adlayer of hfac on Ir(111), 1.61 nm² cell, hfac: hexafluoroacetylacetonate / rev-vdW-DF2 (remark: a forced packing, past saturation) / φ (coverage 3.7 nm⁻²) 6.18 eV / Δq_Bader per adsorbate (mean, negative for electron gain) at 3.7 nm⁻² -0.62 e
NH3 adlayer on the Al-terminated θ-CuAl2(001) surface, 1.46 nm² cell / rev-vdW-DF2 / φ (coverage 5.5 nm⁻²) 2.29 eV / Δq_Bader per adsorbate (mean, negative for electron gain) at 5.5 nm⁻² -0.23 e
an adlayer of Cp on Ru(0001), 1.59 nm² cell / rev-vdW-DF2 (remark: lies above a mixture of thinner and denser layers in rev-vdW-DF2) / φ (coverage 3.8 nm⁻²) 3.79 eV / Δq_Bader per adsorbate (mean, negative for electron gain) at 3.8 nm⁻² -0.43 e
S adsorbed on clean Cu(111), coverage 4.6 nm⁻², 0.66 nm² cell / r2SCAN+rVV10 (remark: this method missed its lab check on level shifts) / work function 5.65 eV / work function shift with respect to the unmodified surface 0.70 eV
N adsorbed on clean Mo(100), coverage 5.1 nm⁻², 0.79 nm² cell / RPBE//r2SCAN+rVV10 (remark: r2SCAN+rVV10 missed its lab check on level shifts; r2SCAN+rVV10's magnetism here may be an artefact) / work function 3.31 eV / work function shift with respect to the unmodified surface -0.60 eV
epitaxial Al strained to the in-plane lattice of Pd(110), 2 monolayers / r2SCAN+rVV10 (remark: the program warned about an electronic state; the slab's magnetism may be an artefact) / work function 4.44 eV / minimum first-layer–substrate Pd distance 2.51 Å / net Bader charge per atom of the first layer 1.49 e / magnitude of the Hirshfeld spin moment per top-layer atom 0.01 Bohr magnetons
CH3CH(CH2)CH3 adlayer on the Al/Ir-terminated IrAl(110) surface, 1.02 nm² cell / rev-vdW-DF2 (remark: at best metastable in rev-vdW-DF2; a forced packing, past saturation) / φ (coverage 7.8 nm⁻²) 4.03 eV / Δq_Bader per adsorbate (mean, negative for electron gain) at 7.8 nm⁻² -0.23 e
epitaxial Pt strained to the in-plane lattice of Hf(0001), 2 monolayers / r2SCAN+rVV10 (remark: the slab's magnetism may be an artefact) / work function 5.89 eV / minimum first-layer–substrate Hf distance 2.61 Å / magnitude of the Hirshfeld spin moment per top-layer atom 0.00 Bohr magnetons / first moment of the top layer's d-projected DOS relative to EF -1.43 eV
atomic carbon overlayer on the Mo/Si-terminated tetragonal MoSi2(110) surface, 1.25 nm² cell / rev-vdW-DF2 (remark: the surface itself rearranges; lies above a mixture of thinner and denser layers in rev-vdW-DF2; may be far too high, as forms that rebuild the surface were set aside) / φ (coverage 8.0 nm⁻²) 5.13 eV / Δq_Bader per adsorbate (mean, negative for electron gain) at 8.0 nm⁻² -1.97 e
Al (Fm-3m), self-supporting film (orientation (111), thickness 5.07 nm), 22 atomic layers / DFT (r2SCAN) (remark: this method missed its lab check on elements' work functions) / work function 4.10 eV
an adlayer of CoCp on Co/Si-terminated CoSi(100), 1.17 nm² cell / rev-vdW-DF2 / φ (coverage 3.4 nm⁻²) 4.04 eV / Δq_Bader per adsorbate (mean, negative for electron gain) at 3.4 nm⁻² -0.30 e / φ (coverage 4.3 nm⁻²) 3.89 eV / Δq_Bader per adsorbate (mean, negative for electron gain) at 4.3 nm⁻² -0.28 e
ZrN (Fm-3m), free-standing 0.62 nm diameter [111] nanowire, 20 atoms per repeat, as Zr10N10 / DFT (r2SCAN) (remark: this method missed its lab check on elements' work functions; magnetic here, unlike the bulk, perhaps spuriously; counted from a Fermi level inside its gap) / work function 3.12 eV